DFT (LDA) gives Ca4S3 in R-3m a mean density of states in a window of roughly ±0.2 eV centred on E_F of 0.247 states/eV per atom.
DFT (PBEsol) predicts that the (001) surface of Y2ZnSn in P21/m (7.9 Å film) has a mean density of states in a window of roughly ±0.2 eV centred on E_F of 1.245 states/eV per atom.